Computed values

## Co monomer on Cu(100) with a quarter of the first-layer atoms replaced by Sb
r²SCAN+rVV10 results
remark: this method missed its lab check on metal adatoms; the added element's arrangement is assumed; one such structure, met by chance
adsorption energy from the free atom, once it has entered or rearranged the surface: -4.139 eV

## a single Ti adatom on Au(100)
r²SCAN+rVV10 results
remark: this method missed its lab check on metal adatoms; functionals disagree on its spin; one such structure, met by chance
adsorption energy from the free atom, once it has entered or rearranged the surface: -5.157 eV

## isolated Zr adatom at a close-packed step edge of Ag(100)
r²SCAN+rVV10 results
remark: this method missed its lab check on metal adatoms; functionals disagree on its spin; one such structure, met by chance
adsorption energy from the free atom, once it has entered or rearranged the surface: -4.363 eV

## Cu monomer on Al(111) with a quarter of the first-layer atoms replaced by Ge
r²SCAN+rVV10 results
remark: this method missed its lab check on metal adatoms; the added element's arrangement is assumed; one such structure, met by chance
adsorption energy from the free atom, once it has entered or rearranged the surface: -4.265 eV

## one adsorbed iron atom at a step with a triangular microfacet (B type) on the (0001) surface of zinc
r²SCAN+rVV10 results
remark: this method missed its lab check on metal adatoms; a lower site may have been missed; probably depends on the cell's size; one such structure, met by chance
adsorption energy from the free atom, once it has entered or rearranged the surface: -3.618 eV